DFT results

* Si₅C₃ [P4̄3m, no. 215]: DFT (PBEsol) density 2.934 g/cm³, mean distance to the nearest neighbour 1.986 Å, lattice constant a 4.640 Å, mean distance from Si to its 4 nearest neighbours 2.047 Å, mean distance from C to its 4 nearest neighbours 1.959 Å